Relaxed structures from a DFT study of an O vacancy holding one H in amorphous In-Ti oxide (In:Ti = 5:1)

They can include metastable forms and reference structures, such as a clean host or a free molecule. Learned potentials proposed many of the starting structures, and made any amorphous part.

A periodic cell (HIn50O94Ti10, charge +1), relaxed in r2SCAN:
155
Lattice="12.6806 0 0 0 12.6806 0 0 0 12.6806" pbc="T T T"
O 9.442 2.313 0.059
In 0.093 3.18 0.139
O 9.069 9.378 0.077
O 3.32 0.353 0.336
In 5.235 1.664 0.482
In 4.921 11.28 0.463
O 2.188 3.157 0.596
In 11.041 8.601 0.596
Ti 3.694 8.055 0.708
O 8.334 12.432 0.83
Ti 12.124 12.185 0.852
O 0.107 6.982 1.138
O 12.611 1.35 1.171
In 7.507 4.379 1.212
O 2.917 6.421 1.218
O 7.131 2.334 1.336
O 5.395 5.071 1.256
Ti 8.729 1.394 1.453
In 10.98 5.819 1.499
O 4.648 9.469 1.485
O 7.343 7.458 1.708
O 1.073 11.856 1.673
O 5.674 12.669 1.731
O 11.606 10.306 1.766
In 2.109 1.178 1.898
O 12.008 3.985 1.875
O 10.628 0.09 2.043
In 3.54 4.372 2.034
O 9.323 4.777 2.064
O 4.165 2.343 2.234
O 2.319 8.78 2.324
O 10.4 7.631 2.455
In 6.086 6.391 2.935
In 1.396 6.97 2.933
In 0.809 10.209 2.923
O 8.111 10.312 2.928
O 1.82 4.837 3.087
In 11.513 1.654 3.204
O 9.334 2.01 3.203
In 8.539 8.219 3.218
In 10.177 10.979 3.181
O 7.057 4.611 3.417
In 5.069 0.707 3.537
O 0.914 2.312 3.465
O 4.371 7.258 3.506
Ti 0.161 4.199 3.581
In 3.968 9.375 3.607
O 12.281 5.939 3.758
O 2.966 0.671 3.899
O 5.188 11.028 3.88
In 9.216 4.309 4.087
Ti 6.964 11.148 4.118
O 12.225 11.592 4.051
O 7.177 0.259 4.208
O 0.258 8.621 4.204
O 4.06 4.291 4.388
O 11.21 3.543 4.479
O 9.932 9.174 4.515
O 2.282 10.486 4.535
O 7.158 7.392 4.636
In 11.21 7.507 4.639
In 2.687 2.728 4.805
In 6.058 3.666 4.99
O 2.017 6.867 5.106
O 9.65 11.867 5.068
In 8.844 1.161 5.189
O 9.588 6.11 5.157
O 5.215 1.802 5.335
O 11.301 1.155 5.45
In 4.091 6.538 5.479
O 8.109 3.189 5.554
O 0.911 3.856 5.652
Ti 11.755 11.997 5.68
In 2.609 12.241 5.657
O 3.952 8.736 5.793
In 1.707 8.86 5.785
O 7.103 10.35 5.763
O 5.838 5.466 6.161
In 9.197 10.045 6.256
Ti 7.41 6.868 6.424
O 2.739 1.565 6.542
In 11.863 2.849 6.498
In 1.074 5.7 6.542
O 11.301 10.484 6.633
O 0.747 12.069 6.622
O 11.966 6.934 6.69
O 4.351 11.709 6.692
In 5.367 9.866 6.917
O 8.883 7.995 7.102
In 5.171 0.875 7.268
O 8.967 1.33 7.275
O 3.228 5.703 7.255
In 10.091 6.028 7.25
O 6.179 7.829 7.343
O 8.066 5.415 7.561
O 10.667 4.041 7.731
In 8.281 3.276 7.797
O 1.13 8.895 7.768
O 6.062 2.906 7.893
In 4.995 4.659 7.997
In 0.119 10.694 8.136
O 8.807 10.601 8.188
O 0.162 2.474 8.412
In 2.31 2.098 8.478
O 6.658 0.198 8.724
O 0.676 5.649 8.651
In 8.839 12.594 8.803
In 12.392 7.629 8.875
O 5.554 9.89 9.041
O 4.097 1.143 9.077
In 9.306 8.84 9.126
O 3.182 3.883 9.18
O 10.364 6.914 9.229
In 2.713 6.027 9.337
O 3.625 7.89 9.289
O 11.661 11.966 9.289
In 5.79 7.836 9.457
O 11.406 9.425 9.502
In 12.018 4.223 9.643
O 5.508 5.779 9.648
O 10.017 1.273 9.902
In 12.22 1.06 10.04
In 5.907 1.97 9.992
O 7.88 2.832 9.971
O 1.373 10.844 9.983
In 2.888 9.467 10.28
In 6.118 11.466 10.284
O 10.027 4.397 10.418
H 0.861 7.418 10.438
O 7.814 7.912 10.418
O 1.714 1.642 10.518
O 8.332 11.549 10.588
Ti 9.492 2.669 10.916
In 9.091 6.164 10.94
Ti 12.019 10.723 10.94
O 11.652 2.661 11.161
O 3.972 11.029 11.181
In 2.389 12.46 11.244
In 2.797 3.458 11.278
O 0.623 4.704 11.374
O 3.161 5.584 11.352
O 5.876 0.518 11.502
O 4.932 3.208 11.601
In 5.341 5.434 11.758
O 0.258 12.327 11.775
O 7.473 5.356 12.044
O 12.47 9.397 11.967
O 2.529 8.485 12.12
O 10.68 11.443 12.116
In 1.365 6.551 12.224
O 5.21 7.59 12.178
O 6.654 10.444 12.191
Ti 8.761 11.169 12.28
O 10.45 6.76 12.363
In 7.135 8.438 12.571

A periodic cell (HIn50O94Ti10, charge +1), relaxed in HSE06:
155
Lattice="12.6806 0 0 0 12.6806 0 0 0 12.6806" pbc="T T T"
O 9.442 2.277 0.011
In 0.097 3.171 0.133
O 9.049 9.394 0.065
O 3.301 0.307 0.335
In 5.25 1.645 0.463
In 4.899 11.274 0.456
O 2.184 3.141 0.568
In 11.013 8.61 0.598
Ti 3.688 8.046 0.728
O 8.354 12.436 0.83
Ti 12.131 12.187 0.868
O 12.623 1.347 1.167
In 7.494 4.38 1.224
O 0.112 6.958 1.151
O 7.15 2.333 1.305
O 5.393 5.066 1.272
O 2.949 6.422 1.26
Ti 8.737 1.397 1.425
In 10.965 5.827 1.49
O 4.595 9.485 1.484
O 7.315 7.504 1.736
O 1.049 11.854 1.698
O 5.654 12.661 1.722
O 12.022 4.019 1.847
O 11.599 10.296 1.775
In 2.114 1.173 1.883
O 10.661 0.079 2.055
In 3.558 4.34 2.069
O 9.317 4.771 2.064
O 4.162 2.307 2.173
O 2.308 8.762 2.355
O 10.39 7.627 2.457
In 6.078 6.4 2.945
In 0.797 10.194 2.926
In 1.402 6.957 2.954
O 8.133 10.312 2.952
O 1.81 4.828 3.072
In 11.512 1.639 3.223
O 9.334 1.98 3.177
In 8.543 8.225 3.23
In 10.19 10.978 3.198
O 7.047 4.626 3.418
In 5.065 0.715 3.524
O 0.901 2.32 3.455
Ti 0.152 4.207 3.55
O 4.424 7.301 3.606
In 3.951 9.393 3.61
O 12.298 5.934 3.781
O 2.971 0.68 3.894
O 5.202 11.011 3.871
In 9.217 4.314 4.084
Ti 6.964 11.141 4.11
O 12.218 11.562 4.073
O 7.179 0.234 4.179
O 0.253 8.613 4.213
O 4.054 4.174 4.314
O 11.211 3.524 4.439
O 9.935 9.165 4.536
O 2.274 10.497 4.527
O 7.199 7.365 4.649
In 11.212 7.498 4.642
In 2.634 2.723 4.795
In 6.036 3.672 4.979
O 2.056 6.898 5.136
O 9.667 11.884 5.067
In 8.814 1.156 5.164
O 9.623 6.092 5.16
O 5.282 1.773 5.336
O 11.35 1.157 5.467
O 8.106 3.186 5.519
O 0.894 3.888 5.647
In 4.14 6.698 5.608
Ti 11.764 11.999 5.686
In 2.616 12.25 5.653
O 3.93 8.826 5.84
In 1.683 8.889 5.781
O 7.112 10.371 5.762
O 5.799 5.454 6.154
In 9.201 10.063 6.26
Ti 7.418 6.869 6.424
O 2.694 1.577 6.521
In 11.875 2.869 6.486
In 1.088 5.723 6.537
O 0.761 12.029 6.613
O 11.962 6.927 6.693
O 11.285 10.525 6.655
O 4.36 11.743 6.684
In 5.386 9.918 6.923
O 8.844 7.998 7.105
O 8.909 1.317 7.245
In 10.096 6.018 7.249
In 5.207 0.888 7.256
O 3.238 5.742 7.29
O 6.132 7.804 7.295
O 8.069 5.408 7.517
O 10.669 4.035 7.716
O 1.098 8.898 7.748
In 8.268 3.27 7.763
O 6.075 2.942 7.896
In 4.987 4.672 8.015
In 0.114 10.69 8.144
O 8.832 10.605 8.197
O 0.174 2.49 8.408
In 2.324 2.115 8.463
O 0.671 5.654 8.643
O 6.653 0.194 8.729
In 8.818 12.603 8.798
In 12.383 7.631 8.873
O 4.131 1.212 9.021
O 5.641 9.887 9.017
In 9.302 8.834 9.124
O 3.161 3.901 9.187
O 10.355 6.916 9.216
O 3.635 7.898 9.335
O 11.705 11.963 9.318
In 2.692 6.043 9.362
In 5.797 7.836 9.414
O 11.395 9.422 9.502
In 12.029 4.223 9.641
O 5.513 5.794 9.659
O 10.036 1.283 9.853
In 12.243 1.068 10.018
In 5.923 1.976 9.981
O 7.903 2.817 9.95
O 1.353 10.805 10.011
In 2.842 9.43 10.337
In 6.121 11.46 10.29
O 10.04 4.395 10.427
H 0.904 7.421 10.4
O 7.813 7.902 10.414
O 1.74 1.598 10.485
O 8.327 11.578 10.603
Ti 9.513 2.658 10.883
In 9.087 6.155 10.949
Ti 12.014 10.718 10.948
O 11.671 2.653 11.146
O 3.953 11.007 11.169
In 2.819 3.441 11.271
In 2.36 12.425 11.262
O 0.61 4.71 11.378
O 3.159 5.569 11.364
O 5.846 0.519 11.474
O 4.942 3.205 11.591
In 5.34 5.443 11.771
O 0.252 12.302 11.797
O 12.43 9.386 11.96
O 7.468 5.362 12.06
O 10.673 11.438 12.116
O 5.202 7.579 12.245
O 2.505 8.441 12.153
O 6.634 10.447 12.19
In 1.379 6.507 12.268
Ti 8.771 11.181 12.276
O 10.42 6.773 12.377
In 7.122 8.451 12.58

A periodic cell (HIn50O94Ti10, net moment 1 μB), relaxed in r2SCAN:
155
Lattice="12.6806 0 0 0 12.6806 0 0 0 12.6806" pbc="T T T"
O 9.439 2.268 0.057
O 9.032 9.345 0.053
In 0.104 3.134 0.181
O 3.299 0.331 0.388
In 5.184 1.662 0.541
In 4.943 11.306 0.49
O 2.211 3.147 0.593
Ti 3.624 8.1 0.65
In 10.968 8.63 0.665
O 8.328 12.392 0.836
Ti 12.134 12.165 0.911
O 0.129 6.958 1.131
O 12.666 1.315 1.218
In 7.509 4.351 1.222
O 2.98 6.42 1.169
O 7.11 2.321 1.305
O 5.386 5.016 1.25
Ti 8.696 1.37 1.445
O 4.662 9.46 1.427
In 11.07 5.784 1.522
O 7.348 7.479 1.7
O 1.087 11.822 1.705
O 5.651 0.008 1.79
O 11.633 10.31 1.778
O 11.963 3.848 1.939
In 2.115 1.124 2.008
O 9.333 4.832 2.021
O 10.626 0.11 2.057
In 3.541 4.335 2.069
O 2.323 8.784 2.228
O 4.094 2.288 2.318
O 10.343 7.608 2.4
In 6.072 6.404 2.883
In 1.401 7.007 2.948
O 8.164 10.316 2.934
O 1.778 4.867 2.989
In 0.843 10.213 3.004
In 11.465 1.799 3.129
O 9.281 2.052 3.156
In 10.216 10.998 3.222
In 8.52 8.212 3.262
O 7.056 4.625 3.387
O 4.329 7.198 3.432
O 0.936 2.337 3.534
O 12.206 5.934 3.588
In 3.997 9.321 3.572
In 5.003 0.556 3.653
Ti 0.226 4.219 3.692
O 5.288 10.926 3.819
O 2.912 0.558 4.03
In 9.202 4.371 4.077
O 12.231 11.597 4.09
O 0.304 8.588 4.217
Ti 7.032 11.125 4.161
O 7.145 0.257 4.266
O 4.029 4.284 4.375
O 11.182 3.634 4.499
O 9.973 9.168 4.499
O 2.363 10.433 4.489
O 7.076 7.426 4.62
In 11.215 7.48 4.6
In 2.744 2.622 4.871
In 6.059 3.669 4.955
O 2.041 6.795 5.019
O 9.418 6.181 5.137
O 9.602 11.86 5.09
In 8.837 1.188 5.175
O 5.155 1.857 5.324
O 11.139 1.247 5.364
In 4.067 6.432 5.412
O 8.1 3.21 5.535
O 0.904 3.953 5.684
O 4.073 8.643 5.72
Ti 11.713 12.104 5.693
O 7.158 10.289 5.78
In 1.849 8.817 5.878
In 2.51 12.042 5.904
O 5.855 5.456 6.154
In 9.265 10.027 6.268
Ti 7.436 6.856 6.389
In 11.849 2.881 6.477
O 11.853 6.778 6.467
O 4.539 11.753 6.513
O 2.818 1.488 6.623
In 1.03 5.872 6.649
O 11.358 10.525 6.644
O 0.52 12.505 6.663
In 5.365 9.845 6.89
O 8.932 8.001 7.105
In 5.137 0.909 7.271
O 8.895 1.331 7.273
O 3.236 5.635 7.252
In 10.121 6.067 7.286
O 2.042 10.353 7.323
H 1.351 7.816 7.377
O 6.266 7.846 7.38
O 8.087 5.432 7.57
O 10.612 4.021 7.748
In 8.29 3.297 7.785
O 6.064 2.9 7.926
In 4.987 4.65 8.006
In 0.174 10.666 8.103
O 8.81 10.615 8.186
O 0.137 2.471 8.413
In 2.287 2.052 8.504
O 6.619 0.181 8.757
O 0.555 5.726 8.814
In 8.77 12.607 8.796
O 4.1 1.126 9.12
In 9.266 8.841 9.108
O 5.367 9.876 9.069
O 3.133 3.842 9.197
O 3.59 7.806 9.246
In 2.615 5.982 9.306
O 10.204 6.9 9.346
O 11.701 11.869 9.358
In 5.759 7.794 9.451
O 11.418 9.365 9.481
In 12.009 4.184 9.649
O 5.575 5.726 9.662
O 10.042 1.233 9.867
In 12.215 1.033 10.004
In 5.904 1.948 10.029
O 7.896 2.785 9.992
In 3.013 9.517 10.12
O 1.324 10.733 10.101
In 6.065 11.461 10.292
In 11.983 7.486 10.389
O 7.743 7.937 10.431
O 1.679 1.555 10.522
O 10.029 4.366 10.486
O 8.309 11.555 10.591
Ti 9.511 2.625 10.917
In 8.979 6.117 10.942
Ti 12.015 10.719 10.925
O 11.666 2.606 11.181
O 3.967 11.034 11.21
In 2.798 3.397 11.277
O 3.161 5.527 11.308
In 2.347 12.398 11.323
O 0.601 4.66 11.438
O 5.854 0.498 11.557
O 4.926 3.179 11.625
In 5.303 5.422 11.766
O 12.319 9.152 11.838
O 0.246 12.256 11.84
O 2.508 8.431 11.976
O 7.439 5.345 12.073
O 5.183 7.578 12.136
O 10.686 11.37 12.117
O 10.6 6.787 12.168
O 6.649 10.456 12.186
In 1.463 6.426 12.308
Ti 8.736 11.143 12.272
In 7.07 8.444 12.569

A periodic cell (HIn50O94Ti10, net moment 1 μB), relaxed in HSE06:
155
Lattice="12.6806 0 0 0 12.6806 0 0 0 12.6806" pbc="T T T"
O 9.444 2.24 0.007
O 9.003 9.376 0.049
In 0.099 3.139 0.149
O 3.271 0.312 0.363
In 5.189 1.654 0.527
O 2.194 3.175 0.524
In 4.913 11.315 0.468
Ti 3.614 8.083 0.72
In 10.918 8.666 0.688
O 8.335 12.403 0.842
Ti 12.162 12.167 0.941
O 0.004 1.318 1.189
In 7.508 4.345 1.218
O 2.995 6.393 1.217
O 0.136 6.924 1.152
O 7.124 2.319 1.269
O 5.394 5.008 1.256
Ti 8.705 1.38 1.413
O 4.595 9.5 1.434
In 11.063 5.799 1.518
O 7.346 7.53 1.713
O 5.605 0.011 1.78
O 11.636 10.313 1.802
O 1.073 11.835 1.772
O 11.973 3.866 1.909
In 2.119 1.121 1.995
O 9.331 4.836 2.016
O 10.666 0.102 2.072
In 3.547 4.333 2.075
O 4.064 2.289 2.258
O 2.319 8.75 2.274
O 10.34 7.615 2.407
In 6.1 6.41 2.871
O 1.77 4.844 2.986
In 1.384 6.988 2.973
In 0.84 10.196 3.031
O 8.196 10.327 2.959
In 11.462 1.795 3.125
O 9.284 2.028 3.119
In 8.533 8.234 3.27
In 10.239 11.006 3.251
O 7.056 4.628 3.377
O 0.917 2.331 3.517
O 4.389 7.227 3.458
Ti 0.21 4.216 3.647
O 12.201 5.926 3.608
In 4.001 9.336 3.589
In 5.005 0.547 3.654
O 5.314 10.921 3.822
O 2.925 0.581 4.02
In 9.206 4.385 4.07
O 12.229 11.562 4.138
O 7.162 0.238 4.244
O 0.312 8.573 4.243
Ti 7.049 11.125 4.163
O 4.026 4.24 4.358
O 11.178 3.613 4.457
O 9.984 9.163 4.527
O 2.372 10.438 4.484
O 7.124 7.409 4.616
In 11.219 7.474 4.625
In 2.703 2.632 4.853
In 6.059 3.666 4.938
O 2.074 6.785 5.021
O 9.612 11.866 5.1
In 8.836 1.188 5.157
O 9.441 6.166 5.155
O 5.22 1.833 5.315
O 11.139 1.253 5.375
In 4.097 6.464 5.428
O 8.111 3.208 5.498
O 0.889 3.96 5.652
O 4.079 8.664 5.733
Ti 11.714 12.118 5.714
O 7.17 10.304 5.781
In 1.858 8.814 5.88
In 2.502 12.048 5.897
O 5.867 5.447 6.124
In 9.273 10.037 6.284
Ti 7.46 6.848 6.375
In 11.852 2.904 6.452
O 11.859 6.766 6.479
O 4.522 11.764 6.52
O 2.815 1.511 6.595
In 1.043 5.866 6.634
O 11.343 10.572 6.693
O 0.518 12.53 6.655
In 5.381 9.87 6.88
O 8.927 8 7.115
In 5.146 0.918 7.253
O 8.845 1.324 7.251
O 3.293 5.65 7.264
In 10.129 6.07 7.303
O 6.266 7.813 7.335
O 1.991 10.369 7.275
H 1.385 7.799 7.375
O 8.095 5.424 7.547
O 10.617 4.023 7.731
In 8.287 3.292 7.751
O 6.085 2.926 7.919
In 5.028 4.672 8.002
In 0.175 10.675 8.121
O 8.818 10.621 8.199
O 0.152 2.489 8.381
In 2.301 2.076 8.473
O 6.606 0.183 8.757
O 0.629 5.633 8.75
In 8.743 12.615 8.787
O 5.494 9.87 9.023
O 4.123 1.181 9.075
In 9.243 8.839 9.115
O 3.147 3.84 9.202
In 2.636 5.973 9.303
O 3.597 7.817 9.311
O 10.19 6.9 9.364
In 5.775 7.804 9.392
O 11.754 11.879 9.394
O 11.343 9.389 9.547
In 12.014 4.213 9.638
O 5.555 5.756 9.672
O 10.052 1.244 9.812
In 12.224 1.069 9.924
In 5.919 1.938 10.014
O 7.909 2.764 9.983
O 1.295 10.673 10.108
In 2.924 9.436 10.256
In 6.06 11.45 10.281
O 7.726 7.929 10.439
O 1.688 1.507 10.469
O 10.025 4.36 10.482
In 11.92 7.525 10.476
O 8.291 11.596 10.607
Ti 9.526 2.615 10.878
In 8.973 6.106 10.952
Ti 11.977 10.727 10.956
O 11.688 2.603 11.137
O 3.937 11.003 11.185
In 2.857 3.357 11.251
O 3.144 5.498 11.313
In 2.32 12.369 11.312
O 5.804 0.484 11.535
O 0.485 4.741 11.459
O 4.955 3.175 11.616
In 5.295 5.442 11.781
O 12.285 9.17 11.885
O 0.261 12.182 11.887
O 7.431 5.351 12.08
O 2.475 8.371 12.06
O 10.658 11.38 12.119
O 10.558 6.82 12.192
O 6.622 10.461 12.183
O 5.162 7.562 12.25
Ti 8.721 11.166 12.27
In 1.479 6.364 12.365
In 7.052 8.458 12.569

A periodic cell (HIn50O94Ti10, charge -1), relaxed in r2SCAN:
155
Lattice="12.6806 0 0 0 12.6806 0 0 0 12.6806" pbc="T T T"
O 9.403 2.283 0.062
O 9.028 9.376 0.074
In 0.116 3.115 0.175
O 3.294 0.303 0.392
In 5.174 1.654 0.534
In 4.915 11.286 0.491
O 2.224 3.097 0.614
Ti 3.627 8.088 0.648
In 10.953 8.622 0.692
Ti 12.112 12.163 0.908
O 8.304 12.403 0.854
O 2.908 6.419 1.12
O 0.115 6.949 1.125
O 12.633 1.307 1.214
In 7.505 4.347 1.223
O 5.375 5.027 1.247
O 7.089 2.32 1.334
O 4.676 9.445 1.444
Ti 8.681 1.377 1.458
In 11.051 5.783 1.514
O 7.36 7.478 1.701
O 1.069 11.821 1.708
O 11.607 10.314 1.8
O 5.636 12.673 1.781
O 11.962 3.851 1.919
In 2.109 1.116 2.002
In 3.53 4.327 2.038
O 9.327 4.819 2.038
O 10.607 0.105 2.071
O 2.322 8.789 2.232
O 4.109 2.282 2.324
O 10.34 7.6 2.44
In 6.075 6.404 2.876
In 1.401 6.991 2.907
O 8.153 10.31 2.948
O 1.785 4.843 2.991
In 0.834 10.208 3.003
In 11.459 1.779 3.139
O 9.276 2.051 3.168
In 10.205 10.996 3.24
In 8.515 8.209 3.281
O 7.049 4.625 3.389
O 4.321 7.188 3.408
O 0.923 2.308 3.511
In 5.006 0.566 3.641
O 12.213 5.92 3.594
In 3.989 9.316 3.571
Ti 0.216 4.206 3.658
O 5.279 10.926 3.834
O 2.915 0.557 4.031
In 9.199 4.372 4.09
O 12.228 11.595 4.1
O 0.3 8.582 4.213
Ti 7.024 11.121 4.171
O 7.154 0.251 4.252
O 4.029 4.272 4.382
O 11.181 3.623 4.494
O 9.968 9.168 4.519
O 2.354 10.429 4.494
O 7.066 7.428 4.622
In 11.214 7.475 4.599
In 2.725 2.621 4.865
In 6.055 3.666 4.96
O 2.048 6.788 4.986
O 9.601 11.855 5.11
In 8.833 1.185 5.182
O 9.403 6.182 5.155
O 5.178 1.841 5.325
O 11.137 1.24 5.373
In 4.075 6.425 5.396
O 8.097 3.208 5.54
O 0.913 3.907 5.644
O 4.076 8.636 5.711
Ti 11.715 12.097 5.704
O 7.16 10.294 5.795
In 1.84 8.805 5.877
In 2.519 12.037 5.906
O 5.872 5.458 6.15
In 9.269 10.022 6.289
Ti 7.451 6.848 6.393
In 11.851 2.877 6.478
O 11.859 6.757 6.453
O 4.54 11.745 6.525
O 2.826 1.492 6.623
In 1.041 5.83 6.588
O 11.37 10.516 6.656
O 0.533 12.501 6.654
In 5.364 9.834 6.892
O 8.948 7.998 7.125
O 3.262 5.648 7.233
In 5.139 0.908 7.272
O 8.89 1.326 7.276
In 10.139 6.074 7.321
O 2.048 10.346 7.329
H 1.348 7.798 7.358
O 6.281 7.848 7.38
O 8.098 5.438 7.578
O 10.594 4.006 7.739
In 8.297 3.299 7.79
O 6.066 2.906 7.92
In 4.992 4.664 8.012
In 0.187 10.686 8.119
O 8.823 10.608 8.207
O 0.131 2.437 8.403
In 2.295 2.07 8.505
O 0.624 5.517 8.659
O 6.623 0.186 8.755
In 8.774 12.604 8.803
O 4.101 1.119 9.117
In 9.301 8.837 9.133
O 5.373 9.877 9.07
O 3.184 3.845 9.184
O 3.601 7.804 9.243
In 2.582 5.991 9.277
O 11.69 11.895 9.337
O 10.254 6.917 9.378
In 5.772 7.796 9.455
O 11.428 9.388 9.525
In 12.03 4.168 9.649
O 5.633 5.728 9.656
O 10.021 1.243 9.875
In 12.208 1.038 10.011
In 5.895 1.971 10.023
O 7.892 2.81 9.988
In 3.024 9.53 10.1
O 1.325 10.747 10.101
In 6.061 11.477 10.295
In 12.107 7.519 10.4
O 7.758 7.945 10.445
O 1.681 1.567 10.518
O 10.047 4.376 10.484
O 8.298 11.563 10.599
Ti 9.505 2.639 10.922
Ti 12.002 10.737 10.942
In 9.001 6.129 10.958
O 11.636 2.596 11.195
O 3.977 11.066 11.18
In 2.769 3.447 11.276
O 3.178 5.566 11.278
In 2.342 12.409 11.31
O 0.711 4.537 11.388
O 5.87 0.527 11.549
O 4.907 3.188 11.63
In 5.307 5.424 11.751
O 0.239 12.282 11.837
O 12.305 9.268 11.933
O 2.565 8.533 11.994
O 7.446 5.324 12.069
O 5.2 7.574 12.142
O 10.662 11.436 12.129
In 1.394 6.502 12.183
O 10.543 6.788 12.249
O 6.631 10.464 12.188
Ti 8.737 11.168 12.282
In 7.074 8.459 12.576

A periodic cell (HIn50O94Ti10, charge -1), relaxed in HSE06:
155
Lattice="12.6806 0 0 0 12.6806 0 0 0 12.6806" pbc="T T T"
O 9.404 2.254 0.011
O 9.008 9.397 0.06
In 0.118 3.095 0.16
O 3.272 0.278 0.384
In 5.167 1.653 0.517
In 4.9 11.29 0.486
O 2.221 3.091 0.585
Ti 3.621 8.068 0.715
In 10.912 8.637 0.694
Ti 12.135 12.151 0.94
O 8.319 12.409 0.852
O 0.123 6.907 1.136
O 12.648 1.3 1.208
In 7.497 4.346 1.218
O 2.913 6.393 1.157
O 7.101 2.322 1.288
O 5.377 5.022 1.254
Ti 8.68 1.387 1.421
In 11.038 5.792 1.514
O 4.617 9.479 1.46
O 7.357 7.522 1.712
O 5.604 0.002 1.772
O 11.611 10.301 1.813
O 1.056 11.825 1.767
O 11.977 3.873 1.886
In 2.114 1.115 1.996
In 3.529 4.321 2.038
O 9.319 4.814 2.035
O 10.649 0.083 2.083
O 4.103 2.284 2.285
O 2.316 8.754 2.279
O 10.339 7.606 2.442
In 6.096 6.411 2.865
In 1.388 6.967 2.921
O 1.78 4.817 2.999
In 0.83 10.189 3.027
O 8.177 10.317 2.972
In 11.453 1.765 3.14
O 9.276 2.016 3.126
In 8.525 8.226 3.284
In 10.225 10.993 3.262
O 7.041 4.628 3.383
O 4.373 7.213 3.434
O 0.902 2.308 3.507
In 5.007 0.575 3.637
Ti 0.198 4.204 3.62
O 12.209 5.914 3.611
In 3.991 9.332 3.588
O 5.3 10.926 3.838
O 2.925 0.585 4.024
In 9.197 4.382 4.084
O 12.219 11.561 4.136
O 7.162 0.236 4.232
O 0.304 8.569 4.239
Ti 7.034 11.125 4.173
O 11.172 3.601 4.447
O 4.02 4.236 4.382
O 9.973 9.16 4.541
O 2.361 10.438 4.488
O 7.111 7.411 4.62
In 11.216 7.469 4.617
In 2.68 2.635 4.856
In 6.048 3.668 4.95
O 2.069 6.78 4.99
O 9.602 11.86 5.111
In 8.825 1.183 5.163
O 9.428 6.166 5.165
O 5.239 1.82 5.326
O 11.129 1.246 5.383
In 4.091 6.447 5.408
O 8.104 3.206 5.505
O 0.886 3.927 5.629
O 4.077 8.655 5.722
Ti 11.712 12.109 5.717
O 7.164 10.317 5.8
In 1.846 8.804 5.871
In 2.502 12.046 5.901
O 5.873 5.455 6.131
In 9.266 10.034 6.299
Ti 7.466 6.844 6.381
In 11.846 2.897 6.455
O 11.858 6.753 6.467
O 4.51 11.755 6.543
O 2.813 1.518 6.603
In 1.043 5.838 6.584
O 0.522 12.524 6.639
O 11.345 10.562 6.688
In 5.371 9.86 6.886
O 8.943 7.998 7.13
O 3.296 5.67 7.248
In 5.146 0.914 7.259
O 8.833 1.319 7.253
In 10.141 6.073 7.33
O 6.283 7.827 7.338
O 1.981 10.356 7.28
H 1.378 7.781 7.355
O 8.102 5.432 7.553
O 10.591 4.006 7.716
In 8.29 3.296 7.76
O 6.079 2.937 7.922
In 5.012 4.683 8.015
In 0.166 10.662 8.134
O 8.849 10.612 8.225
O 0.141 2.465 8.383
In 2.31 2.096 8.488
O 0.656 5.503 8.648
O 6.608 0.189 8.758
In 8.743 12.614 8.794
O 5.489 9.878 9.034
O 4.122 1.175 9.076
In 9.302 8.83 9.132
O 3.178 3.86 9.192
In 2.597 6.006 9.277
O 3.613 7.831 9.292
O 10.249 6.922 9.393
In 5.796 7.812 9.398
O 11.745 11.895 9.377
O 11.425 9.395 9.53
In 12.05 4.181 9.647
O 5.609 5.764 9.663
O 10.036 1.252 9.819
In 12.222 1.064 9.948
In 5.902 1.975 10.013
O 7.909 2.793 9.977
O 1.317 10.703 10.119
In 2.963 9.467 10.23
In 6.057 11.473 10.294
In 12.108 7.541 10.417
O 7.754 7.937 10.448
O 1.683 1.52 10.473
O 10.061 4.369 10.478
O 8.286 11.604 10.615
Ti 9.524 2.627 10.883
In 9.011 6.12 10.972
Ti 11.996 10.745 10.966
O 11.652 2.583 11.169
O 3.963 11.044 11.168
In 2.776 3.456 11.266
O 3.172 5.575 11.282
In 2.327 12.389 11.309
O 0.715 4.521 11.383
O 5.826 0.527 11.528
O 4.907 3.195 11.619
In 5.301 5.444 11.761
O 12.256 9.257 11.933
O 0.258 12.215 11.886
O 7.442 5.334 12.072
O 2.539 8.493 12.078
O 10.651 11.433 12.124
In 1.392 6.469 12.207
O 6.612 10.468 12.188
O 10.519 6.791 12.276
O 5.184 7.561 12.253
Ti 8.737 11.185 12.276
In 7.064 8.47 12.572
